Task: estimate the r²SCAN+D3(BJ) result for N at the O position (next to 1 Cd and 3 Sn) in cadmium tin oxide CdSn2O3 [C2/m] (1 in 18).
Answer: ΔE_sub 3.64 eV

Q: What does r2SCAN give for Pb substituting for Ga in GaIn2P2As [P3m1] (1 in 4) (remark: doubtful: it includes the strain energy of another functional's geometry)?
A: The ΔE_sub is 1.70 eV.

Q: What does PBE+D3 give for Rb substituting for Cs in CsLiSO4 [P63] (1 in 4) (remark: doubtful: it includes the strain energy of another functional's geometry)?
A: The ΔE_sub is 0.05 eV.

Q: What does PBE give for Al substituting for Ge in WSiGe [Pmmn] (1 in 8)?
A: The ΔE_sub is -0.68 eV.

Q: What does PBEsol give for S at the N position (site 6 of 6) in indium aluminum nitride In5AlN6 [P3m1] (1 in 18) (remark: doubtful)?
A: The ΔE_sub is -0.05 eV.

Q: What does PET-OMat-S (machine-learned potential) give for Li at the Pd position (9-fold site) in YPdAl intermetallic [P31m] (1 in 9) (remark: doubtful: it relaxed to a cell whose proportions differ from the given one's by over 8%)?
A: The ΔE_sub is 2.09 eV.

Q: What does rev-vdW-DF2 give for Bi at the Sn position (8-fold site) in Sn2Ge2SeTe3 [Pm] (1 in 8)?
A: The ΔE_sub is 0.71 eV.

Task: estimate the PET-OMat-S (machine-learned potential) result for S at the Sb position in potassium copper antimonide K5CuSb2 [R-3m] (under +1.2% of biaxial strain in the (0001) plane (on the ordered crystal's own axes), 1 in 8).
Answer: ΔE_sub -0.88 eV

Task: estimate the LAK result for Re at the W position (site 1 of 2) in tungsten molybdenum vanadium sulfide W2MoVS8 [Pmm2] (1 in 4) (remark: doubtful: it includes the strain energy of another functional's geometry).
Answer: ΔE_sub 1.29 eV

Task: estimate the PBE result for Ga substituting for Fe in FeNiB2 [Amm2] (1 in 6).
Answer: ΔE_sub 2.59 eV

Q: What does PBEsol give for O at the N position in Ti4CN [I-4m2] (1 in 5)?
A: The ΔE_sub is -1.67 eV.

Task: estimate the PBE result for Sn at the In position in indium aluminum carbide InAl3C3 [P-6m2] (1 in 4) (remark: doubtful: it includes the strain energy of another functional's geometry).
Answer: ΔE_sub 0.02 eV

Task: estimate the PBEsol result for Sb substituting for Ge (site 1 of 2) in Ge2STe [Cm] (1 in 18).
Answer: ΔE_sub 0.63 eV

Q: What does SevenNet-l3i5 (machine-learned potential) give for O substituting for N in In2NAs [P3m1] (1 in 9)?
A: The ΔE_sub is -2.58 eV.

Q: What does PBE give for Se at the As position (site 2 of 2) in Ga5As4Bi [Cm] (1 in 12) (remark: doubtful: it includes the strain energy of another functional's geometry)?
A: The ΔE_sub is 0.09 eV.

Task: estimate the SevenNet-0 (machine-learned potential) result for O at the N position in ordered Sc0.25In0.75N [P-43m] (1 in 16).
Answer: ΔE_sub -3.00 eV

Task: estimate the PBEsol result for Mn substituting for Ti (next to 4 Mo and 6 Si) in NbMoTi2Si4 [Pmm2] (1 in 8).
Answer: ΔE_sub 0.89 eV

Task: estimate the PBE result for Sn at the Ti position in Ti2HfCN2 [I4/mmm] (1 in 10).
Answer: ΔE_sub 5.71 eV

Q: What does PBE give for Pb at the Ba position in 3C-BaRuO3 (1 in 7) (remark: doubtful: it includes the strain energy of another functional's geometry)?
A: The ΔE_sub is 4.49 eV.

Q: What does r2SCAN give for As at the Ge position (next to 3 Ge and 1 Si) in ordered Ge0.75Si0.25 [P2/m] (1 in 24)?
A: The ΔE_sub is 0.54 eV.

Task: estimate the SevenNet-0 (machine-learned potential) result for Ge at the Al position in Sc2Al intermetallic [P6_3/mmc] (1 in 12).
Answer: ΔE_sub -1.05 eV

Q: What does MACE-MPA-0 (machine-learned potential) give for P at the Si position (site 1 of 3) in ordered Ge0.7Si0.3 [Cm] (1 in 9)?
A: The ΔE_sub is -0.04 eV.

Q: What does PBE give for Zn at the Al position in scandium gallium aluminum nitride ScGaAlN3 [I4mm] (under -2% of biaxial strain in the (001) plane, 1 in 5) (remark: doubtful: it includes the strain energy of another functional's geometry)?
A: The ΔE_sub is 3.61 eV.

Q: What does MACE-MPA-0 (machine-learned potential) give for C substituting for N in WC-type NbN [P-6m2] (under -0.5% of biaxial strain in the (0001) plane, 1 in 27)?
A: The ΔE_sub is 2.17 eV.

Q: What does r2SCAN give for Al substituting for Si (site 2 of 2) in GeSi3O8 [P-4] (1 in 6) (remark: doubtful: it includes the strain energy of another functional's geometry)?
A: The ΔE_sub is 2.74 eV.

Q: What does optB88-vdW give for Ag substituting for Zn in ZnSiSb2 [R3m] (1 in 7) (remark: doubtful: it includes the strain energy of another functional's geometry)?
A: The ΔE_sub is 0.80 eV.

Task: estimate the PBEsol result for Zn at the Tl position in BaMg2Tl intermetallic [Fm-3m] (1 in 8).
Answer: ΔE_sub 0.62 eV

Task: estimate the PET-OMat-S (machine-learned potential) result for Si at the Ga position in Cr3Ga intermetallic [Pm-3n] (1 in 8).
Answer: ΔE_sub -1.54 eV

Task: estimate the PBEsol result for O substituting for C in TaNb2CN2 [C2] (under +2.4% of biaxial strain in the (100) plane (on the ordered crystal's own axes), 1 in 4) (remark: doubtful: it includes the strain energy of another functional's geometry).
Answer: ΔE_sub -3.62 eV

Q: What does PBE give for Sb substituting for Se (site 1 of 6) in HfZrSnSe6 [P3m1] (1 in 24) (remark: doubtful: it includes the strain energy of another functional's geometry)?
A: The ΔE_sub is 1.33 eV.

Task: estimate the PBE+D3(BJ) result for P at the Se position (next to 2 Sn and 1 Zr) in zirconium tin selenide ZrSnSe4 [P2/m] (1 in 16).
Answer: ΔE_sub 1.65 eV

Task: estimate the AM05 result for Cd at the In position in AuAg9In2 intermetallic [P4/mmm] (1 in 4) (remark: doubtful: it includes the strain energy of another functional's geometry).
Answer: ΔE_sub -0.14 eV